At the HSE06 hybrid DFT level, the N–Ti complex (N_O–Ti_In) in bixbyite In₂O₃ (Ia3̄, No. 206) (remark: shallow levels aren't counted) shows a minimum stable charge of 0 e.

At the r2SCAN+rVV10 level, ordered CrSe₀.₅S₁.₅ (0001) (P3m1, No. 156) (S-terminated, with Cr and Se beneath, from the bulk band edges) shows an E_vac − E_VBM of 6.44 eV.